Q: What does EAM (force field) give for the (100) Au5Ag surface (Cmmm) (12.4 Å film)?
A: The surface energy is 1.02 J/m2.

Q: What does DFT-HSE06 give for indium incorporated on the aluminum sublattice in chalcopyrite copper aluminum selenide (1 in 8)?
A: The calculated widest gap near the Fermi level is 2.024 eV and the calculated gap between filled and empty levels is 2.024 eV.
In experiments on undoped CuAlSe2 (chalcopyrite, I-42d), the band gap is 2.67 eV (298 K).

Task: estimate the HISS result for Mn substituting for Cu (site 1 of 3) in CoCu5Sn6 (R-3) (1 in 20).
Answer: density of states within about 0.4 eV of the Fermi level 0.281 states/eV per atom and largest spin moment on one atom 4.095 μB

Task: estimate the r2SCAN+SOC result for the (11-20) La2Cu2GeSn surface (P-6m2) (4.4 Å film) (remark: doubtful: it includes the strain energy of another functional's geometry).
Answer: surface energy 1.14 J/m2